Computed values

Task: estimate the DD-RSH-CAM result for Be2SSe in I-42d.
Answer: computed maximum bandgap in the neighbourhood of the Fermi energy 4.161 eV and computed ε(lowest unoccupied) − ε(highest occupied) 4.161 eV

Q: What does DFT (PBEsol) give for the (100) surface plane of Ti2Ni2Al in P4/mbm, No. 127 (10.1-Å-thick slab)?
A: The vacuum work function is 3.88 eV.